[r²SCAN+rVV10] amorphous SiOₓ with x = 1.5 (modelled as Si44O66), reaction Si-O + H2 → Si-H + H-O of one molecule with one Si-O bond, at one 1.6 Å bond picked as typical, with the attacked Si bonded to 4 O, and the leaving O to 2 Si at an angle of 156° to the bond (remark: this method missed its lab check on reaction energies; the glass is a bond-switching model; the attacked bond doesn't fully break): ΔG_r (T = 25 °C, p_i = 1 bar for every gas) = 2.14 eV, ΔG_r (T = 400 °C, p_i = 1 bar for every gas) = 2.63 eV, ΔG_r (T = 900 °C, p_i = 1 bar for every gas) = 3.30 eV
[r²SCAN+rVV10] hydrogenated amorphous silicon (a-Si:H) containing 10% hydrogen (H12Si108 supercell), reaction Si-H + H2S → Si-SH + H2 of one molecule with one Si-H bond, at one 1.49 Å bond picked as typical, with the attacked Si bonded to 2 H and 2 Si, and the leaving H to 1 Si (remark: this method missed its lab check on reaction energies; a learned potential made the glass; some cells of the glass have a lower form): G(products) − G(reactants) at 25 °C with the by-product in the gas phase and each gas at 1 bar = -0.45 eV, G(products) − G(reactants) at 400 °C with the by-product in the gas phase and each gas at 1 bar = -0.35 eV, G(products) − G(reactants) at 900 °C with the by-product in the gas phase and each gas at 1 bar = -0.25 eV
[r²SCAN+rVV10] amorphous ZnSnO3 network, reaction Sn-O + H2 → Sn-H + H-O of one molecule with one Sn-O bond, at one 2.18 Å bond picked as typical, with the attacked Sn bonded to 6 O, and the leaving O to 1 Zn and 2 Sn at angles of 96° and 118° to the bond (remark: this method missed its lab check on reaction energies; a learned potential made the glass; the search is unsure in glasses with a metal; reducing the cations instead may be far more favourable; the molecule falls apart with no barrier): ΔG_r (T = 25 °C, p_i = 1 bar for every gas) = 1.79 eV, ΔG_r (T = 400 °C, p_i = 1 bar for every gas) = 2.29 eV, ΔG_r (T = 900 °C, p_i = 1 bar for every gas) = 2.97 eV
[r²SCAN+rVV10] Si22C22O33H66 supercell representing low-k OSG (SiCOH) with one terminal methyl per Si, reaction Si-O + CH3OH → Si-OCH3 + H-O of one molecule with one Si-O bond, at one 1.63 Å bond picked as typical, with the attacked Si bonded to 3 O and 1 C, and the leaving O to 2 Si at an angle of 130° to the bond (remark: this method missed its lab check on reaction energies; the glass is a bond-switching model): ΔG_r (T = 25 °C, p_i = 1 bar for every gas) = 0.62 eV, ΔG_r (T = 400 °C, p_i = 1 bar for every gas) = 1.27 eV, ΔG_r (T = 900 °C, p_i = 1 bar for every gas) = 2.09 eV
[r²SCAN+rVV10] amorphous GeSe2 network, reaction Ge-Se + HCl → Ge-Cl + H-Se of one molecule with one Ge-Se bond, at one 2.35 Å bond picked as typical, with the attacked Ge bonded to 4 Se, and the leaving Se to 2 Ge at an angle of 107° to the bond (remark: this method missed its lab check on reaction energies; a learned potential made the glass): ΔG_r (T = 25 °C, p_i = 1 bar for every gas) = 0.85 eV, ΔG_r (T = 400 °C, p_i = 1 bar for every gas) = 1.39 eV, ΔG_r (T = 900 °C, p_i = 1 bar for every gas) = 2.07 eV
[r²SCAN+rVV10] borophosphosilicate glass (BPSG) with 3 B and 2 P atoms per 14 Si atoms (Si28B6P4O75 cell), reaction P=O + HCl → P(Cl)-OH of one molecule with one P=O bond, at one 1.45 Å bond picked as typical, with the attacked P bonded to O at 1.45, O at 1.57, O at 1.57 and O at 1.58 Å, and the double bond's O to 1 P (remark: this method missed its lab check on reaction energies; the glass is a bond-switching model): ΔG_r (T = 25 °C, p_i = 1 bar for every gas) = 1.37 eV, ΔG_r (T = 400 °C, p_i = 1 bar for every gas) = 1.95 eV, ΔG_r (T = 900 °C, p_i = 1 bar for every gas) = 2.71 eV
[r²SCAN+rVV10] amorphous SrTiO3 network, reaction Sr-O + HCl → Sr-Cl + H-O of one molecule with one Sr-O bond, at one 2.48 Å bond picked for a low transition state, with the attacked Sr bonded to 7 O, and the leaving O to 1 Ti and 3 Sr at angles of 96°, 98° and 156° to the bond (remark: this method missed its lab check on reaction energies; a learned potential made the glass; other bonds change too; the search is unsure in glasses with a metal; the molecule falls apart with no barrier; the attacked bond doesn't fully break): ΔG_r (T = 25 °C, p_i = 1 bar for every gas) = -1.34 eV, ΔG_r (T = 400 °C, p_i = 1 bar for every gas) = -0.75 eV, ΔG_r (T = 900 °C, p_i = 1 bar for every gas) = 0.01 eV
[r²SCAN+rVV10] amorphous Y2O3, reaction Y-O + NH3 → Y-NH2 + H-O of one molecule with one Y-O bond, at one 2.16 Å bond picked as typical, with the attacked Y bonded to 6 O, and the leaving O to 4 Y at angles of 87°, 100° and 105° to the bond (remark: this method missed its lab check on reaction energies; a learned potential made the glass; other bonds change too; the search is unsure in glasses with a metal; the attacked bond doesn't fully break; includes a lasting rearrangement of the glass; includes a settling of the glass itself): ΔG_r (T = 25 °C, p_i = 1 bar for every gas) = 1.19 eV, ΔG_r (T = 400 °C, p_i = 1 bar for every gas) = 1.83 eV, ΔG_r (T = 900 °C, p_i = 1 bar for every gas) = 2.63 eV
[r²SCAN+rVV10] amorphous WO3 network, reaction W-O + NH3 → W-NH2 + H-O of one molecule with one W-O bond, at one 1.69 Å bond picked as typical, with the attacked W bonded to 6 O, and the leaving O to 1 W (remark: this method missed its lab check on reaction energies; a learned potential made the glass; its cells are open ones, with large voids; the search is unsure in glasses with a metal; the attacked bond doesn't fully break): ΔG_r (T = 25 °C, p_i = 1 bar for every gas) = 0.64 eV, ΔG_r (T = 400 °C, p_i = 1 bar for every gas) = 1.25 eV, ΔG_r (T = 900 °C, p_i = 1 bar for every gas) = 2.02 eV